Computed values

H-decorated V_Si near the SiO$_{2}$/polar-face 4H-SiC interface, at a depth of 0.7 Å in 4H-SiC, measured from interface 1 between its Si face (0001) and SiO$_{2}$ | TASK (remark: one site in one model; shallow levels aren't counted; the passivant doesn't stay bonded at the defect; the defect moves or rebonds away from this site; includes a wider rearrangement of the stack; its depth differs with its charge; a broken-symmetry spin state) | stable charge with the Fermi level at the VBM of 4H-SiC 3 e | stable charge with the Fermi level at the CBM of 4H-SiC -3 e
adsorbed cyclo-CCCH$_{2}$CHCCHCHCH on the (100) surface of rhodium | rev-vdW-DF2 | net Bader charge on the adsorbate -0.54 e | work function change on adsorption (one adsorbate per 1.16 nm²) -0.83 eV | highest harmonic wavenumber of the adsorbate 3040 cm-1